First-principles data

Q: What does LDA on r2SCAN+rVV10 geometries give for an unsupported (111) nanosheet comprising 5 cationic layers of orthorhombic Pbcn-HfO₂ (ε∥ = -1.5% (biaxial), both faces clean, (hkl) in the 4.9 × 5.7 × 5.2 Å setting) (remark: not checked against measurements)?
A: The total energy of the uncleaved crystal at matching strain relative to that of undeformed monoclinic bulk (space group P21/c) is 184.8 meV per cation.

Task: estimate the rev-vdW-DF2 result for one Au atom on free-standing pristine monolayer 1H-NbS2 (where it lands) (remark: the same calculation in r2SCAN+rVV10 missed its lab check).
Answer: distance from the sheet's mid-plane 2.92 Å

Q: What does a collision-limit estimate on PBE0-D3(BJ) give for the gas-phase reaction Cd(OMe)2 → Cd(OMe) + OMe (remark: not checked against measurements)?
A: The log10 k∞ (s⁻¹), upper bound, 200 °C is -9.0, the log10 k∞ (s⁻¹), upper bound, 300 °C is -4.2 and the log10 k∞ (s⁻¹), upper bound, 400 °C is -0.8.

Q: What does ωB97M-V//ωB97X-D3(BJ) give for the gas-phase electron-impact dissociative ionization e + Si(CF₃)Cl₃ → SiCl₃⁺ + CF₃ + 2e (remark: not checked against measurements)?
A: The reaction threshold energy from thermochemistry at 0 K is 11.47 eV.

Task: estimate the r2SCAN+rVV10 result for a 2-atom Au nanocluster on a single-layer 1T-HfS₂ nanosheet (most stable configuration found, no reaction with the surface) (remark: this method missed its lab check; rests on an intact structure that is metastable against reacting with the surface).
Answer: island binding energy per atom with respect to well-separated adatoms (> 0 if bound) 0.74 eV and ΔE for detaching one adatom to infinite separation on the surface 1.48 eV

Q: What does HSE06 give for Hf₀.₅Zr₀.₅O₂ in the polar orthorhombic Pca2_1 structure doped with Sn at 6.25% of cation sites and containing uncompensated O vacancies at 1.56% of O sites (zero stress, single Hf₁₅Zr₁₅Sn₂O₆₃ SQS, single domain, axis 1 ∥ long axis, axis 3 ∥ P (fluorite reference)) (remark: not checked against measurements)?
A: The piezoelectric strain constant d33 is -1.6 pm/V, the piezoelectric strain constant d31 is -6.8 pm/V, the piezoelectric strain constant d32 is -2.1 pm/V, the piezoelectric strain constant d15 is -5.7 pm/V, the piezoelectric strain constant d24 is 6.0 pm/V and the substrate-clamped piezoelectric response d33,f along c is -3.67 pm/V.

Task: estimate the HSE06-D3(BJ)//r2SCAN+rVV10 result for the reaction PH3(g) → PH2* + H* (dissociative adsorption; PH2 goes to the Si atom and H to the Sb atom) at the two atoms of one dimer (bare Si and bare Sb) on clean Si(001)-2×1 (2.36 nm² cell) (remark: r2SCAN+rVV10 missed its lab check on barriers; its electronic state is in doubt).
Answer: ETS relative to separated reactants 0.20 eV and backward reaction barrier 0.91 eV

Q: What does ωB97M-V/SMD//B3LYP-D4 give for the Si–Si bond-breaking reaction of SiH₂(SiH₃)-SiH₃, a cluster model for silicon, with HF plus HCl in water (3 additional explicit water molecules, 1 M preassociated etchant, direct pathway without adduct formation) (remark: this method missed its lab check; a structure keeps a stray imaginary mode)?
A: The E_elec(RC) rel. to isolated reactants is -22.5 kJ/mol.

Task: estimate the DD-PBE0 result for fluorine substituting for oxygen in amorphous indium gallium zinc oxide (In:Ga:Zn = 3:2:1) (at an O site originally bonded to Ga at 1.88 Å, Zn at 2.15 Å, In at 2.17 Å, Ga at 2.25 Å, Fermi level at the conduction band minimum, against ½F2 and ½O2) (remark: a learned potential made the glass; not checked against measurements; one site in one model).
Answer: ΔEf (charge +1) -0.61 eV and ΔEf (charge -1) -0.51 eV

Task: estimate the LAK on r2SCAN geometries result for an O atom (bonded to 1 In and 2 Ga at 1.91 to 2.15 Å) in amorphous InGaO_x (In/Ga = 1/1) (sample 2, generated by quenching, no defect introduced) (remark: such values missed their lab check; a learned potential made the glass).
Answer: nuclear quadrupole coupling constant C_Q of ¹⁷O 5.49 MHz

Q: What does RPBE ΔSCF on r2SCAN+rVV10 geometries give for an F atom (bonded to Si of the surface) of reacted hexafluorobutadiene (split into C4F5 (on Co and Si) and F (on Si)) on clean CoSi₂(111) with the surface stacking sequence Si/Co/Si (surface concentration Γ = 0.91 nm⁻²) (remark: its lab check passed, but had no case like this; other products may be lower)?
A: The F 1s XPS peak position on a Fermi-referenced binding-energy scale calibrated with one measured line is 684.50 eV.

Q: What does RPBE on r2SCAN geometries give for a recoiling Al atom in Al2O3 (corundum structure, bonded to 6 O, 190-atom cell at 0 K, kicked along [1 -0.81 -0.19 -0.49], 39° from pointing at a bonded neighbour, on a line that passes 0.7 Å from the Al atom 3.1 Å ahead, one trajectory after a recoil of 56.3 eV) (remark: not checked against measurements)?
A: The maximum potential energy along the trajectory relative to the perfect crystal is 38.66 eV.

Task: estimate the r2SCAN on HSE06 geometries result for C_B in h-BN (at the measured lattice, charge 0, spin 1/2, about C3v symmetry, nucleus: N with 3 B at 1.44 to 1.45 Å, 2.89 Å from the atom with the most spin, mean of 3 alike) (remark: in a test radical the isotropic part was over 25% off the all-electron value).
Answer: isotropic ¹⁴N hfcc 0.41 MHz and ¹⁴N anisotropic hyperfine constant b (A∥ = a + 2b) 0.62 MHz

Task: estimate the RPBE ΔSCF on r2SCAN+rVV10 geometries result for a surface Ru atom (bonded to H and 9 Ru; 1.2 Å below the adsorbate-free surface's top heavy atom; one of 2 alike) beside reacted SiH4 (split into SiH2 (on Ru) and 2 × H (on Ru)) on Ru(0001)-(2×2) with 0.25 ML of O in hcp sites (surface concentration Γ = 0.99 nm⁻²) (remark: its lab check passed, but had no case like this; other products may be lower).
Answer: Ru 3d5/2 XPS peak position on a Fermi-referenced binding-energy scale calibrated with one measured line 279.54 eV and Ru 3d5/2 binding energy shift relative to the substrate peak -0.46 eV

Q: What does transition-state theory on HSE06-D3(BJ)//r2SCAN+rVV10 give for the reaction P(SiH3)3(g) + Cl* → P(SiH3)2* + SiH3Cl(g) (exchange with a surface group; the two bonds swap partners) at a surface Ge atom next to Ge on Cl-passivated Si(001)-(2×1) (2.36 nm² simulation cell) (remark: not checked against measurements)?
A: The lg(k/s⁻¹), adsorbed state → TS, at 800 °C is 5.6 and the lg(k/s⁻¹), adsorbed state → TS, at 1000 °C is 6.2.

Task: estimate the harmonic transition-state theory on RPBE//rev-vdW-DF2 result for the reaction MoO(acac)2* → Mo(acac)2* + O* on Mo(110) (acac: acetylacetonate).
Answer: log10 of the forward rate constant in s⁻¹ at 200 °C 4.5, log10 of the forward rate constant in s⁻¹ at 300 °C 6.0, log10 of the forward rate constant in s⁻¹ at 400 °C 7.1 and log10 of the reverse rate constant in s⁻¹ at 300 °C, per site at unit coverages -1.1

Task: estimate the r2SCAN + spin-orbit coupling result for body-centered cubic Nb (remark: not checked against measurements; the phonons aren't converged).
Answer: ρ₀λ figure of merit in the constant-mean-free-path approximation 3.96 ×10⁻¹⁶ Ω m²

Q: What does HISS give for the SiO₂/4H-SiC(112̄0) interface with one nearby C atom replaced by Si (3.7 Å into the 4H-SiC from interface 2, at a site bonded to 4 Si, Fermi level at the VBM of 4H-SiC, against Si and graphite) (remark: one site in one model; includes a wider rearrangement of the stack; not converged with the cell's size; not checked against measurements)?
A: The ΔEf, charge state +1 is 2.91 eV.

Q: What does PBEsol give for the Σ37 (743)[-111] symmetric tilt grain boundary in fcc Rh (remark: the same calculation in r2SCAN missed its lab check)?
A: The GBE (grain boundary energy) is 1.536 J/m^2.

Task: estimate the RPBE result for Ru adatom at a close-packed W(110) step (remark: the same calculation in r2SCAN+rVV10 missed its lab check on metal adatoms).
Answer: adsorption energy at the step foot, relative to the free atom (negative = bound) -6.198 eV

Task: estimate the LDA result for Ce-doped tetragonal ZrO₂ (P42/nmc) with 18.8% of the cation sites substituted (fully relaxed, single Zr₂₆Ce₆O₆₄ SQS) (remark: the same calculation in r2SCAN+rVV10 missed its lab check).
Answer: orientationally averaged static dielectric constant, clamped cell 37.0, lowest principal low-frequency permittivity at constant strain, electronic plus ionic 25.8, intermediate principal static dielectric constant at constant strain 41.2 and largest principal static εr at constant strain 43.9

Q: What does rev-vdW-DF2 give for the reaction Ir(C2H4)2(Cp)* → Ir(C2H4)(Cp)* + C2H4* on Ir(211) (remark: this method missed its lab check; it probably has a faster way to split)?
A: The forward barrier Ea,fwd, referenced to the adsorbed reactant is 0.46 eV and the transition-state energy referenced to the vapour-phase reactant is -3.22 eV.

Q: What does PBEsol give for the band of the rock of CH3 bonded to C (mixed with the rock of CH3 bonded to N; the highest in wavenumber of 4 such; 3 modes per cell) at the reacting site after the step Ge-H* + Hf(NEtMe)4 → Ge-Hf(NEtMe)3* + HNEtMe on Ge(100)-(2×1), with one H on each dimer atom (1.3 nm² cell) (remark: not checked against measurements; the product may have lower forms; rough, from few k-points)?
A: The IR intensity per cell summed over both in-plane directions is 9.0 km/mol.

Q: What does TASK give for an N vacancy with added O near the interface of SiO2 on the polar faces of GaN (1.3 Å into the GaN from interface 1, the Ga face, (0001), of GaN against SiO2) (remark: one site in one model; the same calculation in HSE06 missed its lab check)?
A: The thermodynamic charge-state transition energy (+1/0) from the valence band top of GaN is 2.05 eV and the thermodynamic charge-state transition energy (0/-1) from the valence band top of GaN is 2.75 eV.

Q: What does HSE06 ΔSCF on r2SCAN+rVV10 geometries give for an O atom (bonded to C and Sn; accepting an H bond from O; one of 4 alike) of intact adsorbed Sn(OMe)4 on α-cristobalite SiO₂(101) with 4.9 Q³ silanols/nm² (surface concentration Γ = 0.61 nm⁻²) (remark: its lab check passed, but had no case like this)?
A: The EB(O 1s) (adsorbate-free surface E_vac = 0, calibrated to one experimental line) is 536.91 eV and the O 1s binding energy shift relative to the substrate peak is -1.04 eV.

Q: What does ωB97X-D3(BJ) give for the transition state of the gas-phase reaction Hf(CH3)2Cp2 + cyclo[OSiH2OSiH2OSiH2] → Hf(OSiH2OSiH2OSiH2(cyclo[CHCHCHCHCH]))(CH3)2Cp (singlet path; second reactant: a molecular model of a siloxane ring of three Si; surface modeled: silica) (remark: another of the model's groups binds in the highest saddle, which may lie too low)?
A: The imag. freq. (abs. value) is 124 1/cm, the Hf–Si bond length (additional bond between the reactants) is 2.98 Å, the Mayer bond order of the additional Hf–Si bond between the two reactants is 0.19, the Hf–H bond length (additional bond between the reactants) is 2.26 Å, the Mayer bond order of the additional Hf–H bond between the two reactants is 0.17 and the C–Si bond length (additional bond between the reactants) is 2.50 Å.

Task: estimate the ωB97X-D3(BJ) result for gaseous AlMe2(NH2) (name: amidodimethylaluminium).
Answer: distance between the central Al atom and a coordinating C atom 1.955 Å, Al–N distance 1.777 Å, ∠C–Al–C 123 deg and angle between the Al–C and Al–N bonds 119 deg

Q: What does r2SCAN give for Cl at the Ir(111)/TiN(111) coincidence interface with N-terminated TiN (Ir-site substitutional solute 1.2 Å off the interface plane, 1 solute per 1.02 nm², 16:13 surface-cell ratio, 13.9° in-plane rotation, TiN under 0.8% and 0.8% strain) (remark: not checked against measurements; an idealized interface, with no sites tried inside the TiN; the solute relaxes over 1 Å off that site)?
A: The energy of the segregated solute minus that of the solute on a substitutional site in bulk Ir is -2.99 eV.

Q: What does r2SCAN+rVV10 give for P42/nmc-phase ZrO₂ (tetragonal) (pinned to the (001) surface mesh of the polar phase at -3% biaxial strain, own lowest-energy film orientation) (remark: not checked against measurements)?
A: The ⟨ε∞⟩ is 5.10.

Task: estimate the r2SCAN with semicore states result for an O atom (bonded to 1 In, 2 Ga and 1 Zn at 1.87 to 2.37 Å) in low-density non-crystalline InGaZnO₄ (mass density 5.24 g/cm³) (sample 6, generated by quenching, no defect introduced) (remark: such values missed their lab check; a learned potential made the glass; the sign means little, as η is near 1).
Answer: nuclear quadrupole coupling constant C_Q of ¹⁷O 2.73 MHz

Q: What does RPBE give for Mn on Au's site in Au [Fm-3m] (remark: the same calculation in PBEsol missed its lab check)?
A: The V_rel is -2.3 Å3, the dE_f/dε for biaxial strain in the (111) plane, tension positive is 10 meV/% and the strain coefficient of the formation energy for uniaxial stress along [100], tension positive is 1 meV/%.

Q: What does r2SCAN+rVV10 give for one Sn atom on free-standing nanoporous graphene with a pore made by removing one carbon hexagon, its 6 rim atoms replaced by N (remark: not checked against measurements; the atom falls into the opening, which then holds it; leaving the opening costs more)?
A: The cross-layer diffusion barrier starting at the landing site is 0.00 eV.